elementary step MoO2(CH3)Cl* + H* → MoO2Cl* + CH4* on Mo(321) by optB88-vdW//rev-vdW-DF2 (remark: the same calculation in rev-vdW-DF2 missed its lab check; the saddle is only one stage's, and another may be higher; DFT didn't follow the whole path) => activation barrier with respect to the separately adsorbed reactants 1.29 eV
elementary step CHCHCCH2O* + O* → CCHCCH2O* + OH* on Ru(10-11) by r2SCAN+rVV10//rev-vdW-DF2 (remark: the same calculation in rev-vdW-DF2 missed its lab check) => activation barrier with respect to the separately adsorbed reactants 1.39 eV
the reaction CH2CCHCH* + O* → CH2CCHC* + OH* on Rh(111) by optB88-vdW//rev-vdW-DF2 (remark: the same calculation in rev-vdW-DF2 missed its lab check) => activation barrier with respect to the separately adsorbed reactants 1.39 eV
the reaction CCHCHCCCHO* + O* → CCHCHCCCO* + OH* on Ir(211) by RPBE//rev-vdW-DF2 => activation barrier with respect to the separately adsorbed reactants 1.74 eV